Ba2CdSe3 (Pnma), gallium replacing cadmium (GaCd), 1/8 substitution by r2SCAN → a-axis lattice constant 9.256 angstrom, unit-cell parameter b 4.570 angstrom, cell parameter along the c axis 17.98 angstrom, mean dopant-site bond length (CN = 4) 2.515 angstrom, change in cell volume per atom -0.030 %
Ba2Ag2SeTeF2 (P4mm) by r2SCAN+D4 → theoretical largest energy gap near the Fermi level 1.798 eV, theoretical HOMO-LUMO gap 1.798 eV
Sc3HfPd4 (R-3m), tungsten replacing hafnium (WHf), 1/4 substitution by AM05 (remark: doubtful: it includes the strain energy of another functional's geometry) → substitution energy E_sub 2.86 eV
InGa6AlP8 (P1), neutral Ga vacancy (site 4 of 6), 32-atom cell, from the pure elements by PET-OMat-S+D3(BJ) (machine-learned potential) → formation energy E_f 2.71 eV
Bi6WO12 (R-3), S substituting for O (next to 1 W), 1 in 24 by HSE06 → theoretical largest energy gap near the Fermi level 3.151 eV, theoretical HOMO-LUMO gap 3.151 eV
VB3 (C2/m), gallium replacing boron (Ga_B) (4-fold site), 1/18 substitution by GAM → density of states N(E) averaged over approximately EF ± 0.4 eV 0.219 states/eV per atom
ordered In0.75Ga0.25P (I-42m) by PET-OMat-S (machine-learned potential) → cell volume per atom 24.9 Å³/atom
ordered Ba2.5Ca0.5Mg2 (P4/mmm) by PBEsol → cell volume per atom 41.4 Å³/atom
TiCrIrZn (F-43m), (110) surface plane, 6.4 Å thick by PBEsol → density of states N(E) averaged over approximately EF ± 0.2 eV 0.798 states/eV per atom, spin polarization near the Fermi level -8.84 %, maximum spin magnetic moment on a single atom 3.249 μB
Ge2SeTe (Pmc21), sheet, 1 layer by MS1 → E_vac − E_VBM 4.36 eV
niobium diselenide (NbSe2) (P63/mmc) by GFN1-xTB (tight binding) → density of states N(E) averaged over approximately EF ± 0.4 eV 0.997 states/eV per atom
NiGe4 (P4/nbm) by SevenNet-0 (machine-learned potential) (remark: without LO-TO splitting) → maximum zone-center phonon frequency (no LO-TO splitting) 224 cm⁻¹
In2Al2NP3 (Amm2) by r2SCAN → cell volume per atom 20.0 Å³/atom
Zr3GeSi (C2/m) by r2SCAN → density of states N(E) averaged over approximately EF ± 0.4 eV 0.683 states/eV per atom
Hf4MoGe3 (I4/mcm), (101) surface plane, 7.0 Å thick by HSE06 → density of states N(E) averaged over approximately EF ± 0.2 eV 0.451 states/eV per atom
KRhSe2 (P-3m1), (10-10) surface plane, 9.9 Å thick by LDA → E_vac − E_VBM 4.15 eV